thortveitite-type Mg2P2O7 | HSE06 | computed bandgap 7.36 eV
MgCdZn4S6 (space group R3), neutral Cd vacancy, 48-atom cell, from the pure elements | PBEsol (remark: doubtful) | energy of formation 4.02 eV